Task: estimate the DFT-HSE06 result for Si on C's site near the interface of SiO2 on 4H-SiC(11-20) (6.8 Å into the 4H-SiC from interface 1, at a site bonded to 4 Si) (remark: one site in one model).
Answer: net magnetic moment (spin only) in charge state 0 0.00 μ_B, shortest bond distance from the Si atom, to a neighboring Si, charge state 0 2.150 Å and atomic charge of Si in the intrinsic atomic orbital basis, charge state 0 -0.27 e